Compound, System, Method, Remark, Isotropic hyperfine parameter a(⁶⁹Ga) [MHz], Dipolar hyperfine coupling T(⁶⁹Ga) (A∥ = A_iso + 2T) [MHz]
GaN, "(Cd_Ga + S_N) complex, charge +1, spin 1/2, about C1 symmetry, nucleus: Ga with 4 N at 1.94 Å, 1.94 Å from the atom with the most spin", HSE06, the isotropic part lacks core polarization, -97.1, 1.65